The band of the symmetric Hf-O stretch of OH bonded to two Hf (mixed with the Hf-O stretch of O bonded to two Hf; one mode per cell) at the reacting site after the step Hf-O-H* + Hf(NMe2)4 → Hf-O-Hf(NMe2)3* + HNMe2 (earlier: HfCl4 binds at O-H and loses Cl as HCl, then H2O replaces the grafted group's Cl with OH, releasing HCl (three times)) on α-cristobalite SiO2(101) surface with 4.9 single silanol groups per nm² (cell area 1.6 nm²) was studied in r2SCAN+rVV10 (remark: the product may have lower forms; less sure, as it couples to atoms that were held), where its share of the named motion in the band equals 47 %.
Within r2SCAN+rVV10, the band of the symmetric stretch of H bonded to Mo and Si (mixed with the antisymmetric stretch of H bonded to Mo and Si; 2 modes per cell) at the reacting site after the step SiH2Cl2 → SiH2Cl* + Cl* on adsorbate-free Mo(110) (cell area 1.1 nm²) (remark: the product may have lower forms) is found to have a share of the named motion in the band of 71 %.